Calculated properties

- CaCuAlGe2 in I-4m2, no. 119: r2SCAN real part of the dielectric constant at a wavelength of 633 nm 7.1, imaginary dielectric function ε2(633 nm) 22
- Sc8RhIn3 in P63mc, no. 186: r2SCAN real part of the dielectric constant at a wavelength of 633 nm -0.63, imaginary dielectric function ε2(633 nm) 19
- Ag2AuGa in Pnma, no. 62: r2SCAN real part of the dielectric constant at a wavelength of 633 nm -14, imaginary dielectric function ε2(633 nm) 14
- Ca2Ir4PtB4 in Fmmm, no. 69: r2SCAN real part of the dielectric constant at a wavelength of 633 nm 0.86, imaginary dielectric function ε2(633 nm) 23
- Ca7Sn3O2 in Cmmm, no. 65: r2SCAN real part of the dielectric constant at a wavelength of 633 nm 5.8, imaginary dielectric function ε2(633 nm) 12
- Ba2IrGa3 in P63/mmc: r2SCAN real part of the dielectric constant at a wavelength of 633 nm 0.29, imaginary dielectric function ε2(633 nm) 15
- Zr4C2Te in R-3m, no. 166: r2SCAN real part of the dielectric constant at a wavelength of 633 nm -0.07, imaginary dielectric function ε2(633 nm) 12
- SrPd2Al8 in C2/m, no. 12: r2SCAN real part of the dielectric constant at a wavelength of 633 nm -2.9, imaginary dielectric function ε2(633 nm) 21
- Sr2Pd in C2/m, no. 12: r2SCAN+rVV10 real part of the dielectric constant at a wavelength of 633 nm -6.0, imaginary dielectric function ε2(633 nm) 9.6
- Y3Ga2Si2 in C2/m, no. 12: r2SCAN real part of the dielectric constant at a wavelength of 633 nm 7.9, imaginary dielectric function ε2(633 nm) 16
- YTiNi in P4/nmm, no. 129: r2SCAN real part of the dielectric constant at a wavelength of 633 nm 3.9, imaginary dielectric function ε2(633 nm) 17
- CoGe in P6/mmm, no. 191: r2SCAN real part of the dielectric constant at a wavelength of 633 nm -2.3, imaginary dielectric function ε2(633 nm) 17
- CaMg2Au6 in Immm, no. 71: r2SCAN real part of the dielectric constant at a wavelength of 633 nm -11, imaginary dielectric function ε2(633 nm) 14
- Ba3Pd4Zn7 in C2/m: r2SCAN real part of the dielectric constant at a wavelength of 633 nm -7.7, imaginary dielectric function ε2(633 nm) 13
- Ti6RhSn2 in P-62m: r2SCAN real part of the dielectric constant at a wavelength of 633 nm -0.21, imaginary dielectric function ε2(633 nm) 19
- Ag3HfS4 in P-43m, no. 215: r2SCAN+rVV10 real part of the dielectric constant at a wavelength of 633 nm 3.5, imaginary dielectric function ε2(633 nm) 0.43
- La4IrPtSe2 in P2/m, no. 10: r2SCAN+rVV10 real part of the dielectric constant at a wavelength of 633 nm 4.9, imaginary dielectric function ε2(633 nm) 3.9
- BaAu3In4 in P4/mmm: r2SCAN real part of the dielectric constant at a wavelength of 633 nm -16, imaginary dielectric function ε2(633 nm) 20
- Th2PbC in R-3m, no. 166: r2SCAN real part of the dielectric constant at a wavelength of 633 nm 2.1, imaginary dielectric function ε2(633 nm) 19
- Y3Ru2Al9 in Immm, no. 71: r2SCAN real part of the dielectric constant at a wavelength of 633 nm 3.3, imaginary dielectric function ε2(633 nm) 21
- Sc3RhIn3Si2 in P-62m: r2SCAN real part of the dielectric constant at a wavelength of 633 nm 11, imaginary dielectric function ε2(633 nm) 19
- La3Au2Ge4 in C2/m, no. 12: r2SCAN real part of the dielectric constant at a wavelength of 633 nm 2.5, imaginary dielectric function ε2(633 nm) 17
- SrNbIr in P4/nmm, no. 129: r2SCAN real part of the dielectric constant at a wavelength of 633 nm 5.4, imaginary dielectric function ε2(633 nm) 13
- Ba3Pd8Ag in R3m: r2SCAN real part of the dielectric constant at a wavelength of 633 nm 4.9, imaginary dielectric function ε2(633 nm) 17